DFT results

According to hybrid DFT (HSE06), rhombohedral La2NiMnO6 (R-3) has a HSE06 nearest-neighbour exchange constant (J > 0 antiferromagnetic) of -12.4 meV.